First-principles data

Compound & Case & Theory & Remark & Result \\
\hline
outward diffusion of P at the Si/Ti-terminated Ti5Si3(0001) surface & 2.1 P atoms/nm², from its most stable site up to 2.15 Å deep to that on the surface & r²SCAN+rVV10 + harmonic transition-state theory on rescaled rev-vdW-DF2 geometries and vibrations & not checked against measurements; the slab may have a lower magnetic state & log10 of the rate coefficient in 1/s at 200 °C -18.0; log10 of the rate coefficient in 1/s at 300 °C -12.6; log10 of the rate coefficient in 1/s at 400 °C -8.8 \\
pristine Ir(111) & ordered monolayer of the phosphonic acid C6H7O3P (R-PO(OH)2 → RPO3H* + ½ H2, R = phenyl), packing density 5.24 molecules/nm², 2 per supercell & optB88-vdW on rev-vdW-DF2 geometries & not checked against measurements; noisy by about 0.05 eV & work function of the surface without the monolayer 5.77 eV \\